Calculated properties

GaSb in F-43m, no. 216, recoiling Sb atom, primary knock-on atom with 4 bonds to Ga, initial kinetic energy 17.2 eV, directed along [-0.08 -1 -0.75], 33° from head-on with a bonded neighbor, aimed 0.7 Å wide of the Sb atom 4.3 Å ahead, one 144-atom simulation at 0 K | r2SCAN molecular dynamics | recoil atom displacement after 75.79 fs: 2.61 Å | recoil atom displacement after 113.71 fs: 3.01 Å | recoil atom displacement after 173.84 fs: 3.14 Å | recoil atom displacement after 256.34 fs: 3.22 Å | recoil atom displacement after 383.84 fs: 3.21 Å | recoil atom displacement after 578.84 fs: 2.10 Å
Si2N2O, recoiling Si atom, sinoite structure, axes c < b < a, bonded to 3 N and 1 O, 200-atom cell at 0 K, kicked about 3° off [010], 31° from pointing at a bonded neighbour, on a line that passes 0.9 Å from the N atom 1.5 Å ahead, one trajectory after a recoil of 51.4 eV | r2SCAN molecular dynamics | recoil atom displacement after 36.39 fs: 4.09 Å | recoil atom displacement after 55.87 fs: 5.48 Å | recoil atom displacement after 83.44 fs: 6.41 Å | recoil atom displacement after 124.99 fs: 6.25 Å | recoil atom displacement after 186.59 fs: 4.96 Å | recoil atom displacement after 275.96 fs: 4.91 Å
WSe2, recoiling W atom, 2H polytype, bonded to 6 Se, 150-atom cell at 0 K, at r2SCAN+rVV10's lattice, kicked along [-1 0.52 0.48 0.11], 36° from pointing at a bonded neighbour, on a line that passes 0.9 Å from the W atom 3.2 Å ahead, one trajectory after a recoil of 51.4 eV | r2SCAN molecular dynamics | recoil atom displacement after 93.1 fs: 2.87 Å | recoil atom displacement after 145.42 fs: 3.52 Å | recoil atom displacement after 210.86 fs: 3.87 Å | recoil atom displacement after 317.23 fs: 4.08 Å | recoil atom displacement after 469.17 fs: 3.40 Å | recoil atom displacement after 703.79 fs: 1.98 Å
Sb2Te3, recoiling Sb atom, tetradymite structure, bonded to 6 Te, 140-atom cell at 0 K, at r2SCAN+rVV10's lattice, kicked about 3° off [11-20], 43° from pointing at a bonded neighbour, on a line that passes 0.2 Å from the Sb atom 4.3 Å ahead, one trajectory after a recoil of 7.57 eV | r2SCAN molecular dynamics | recoil atom displacement after 865.28 fs: 2.66 Å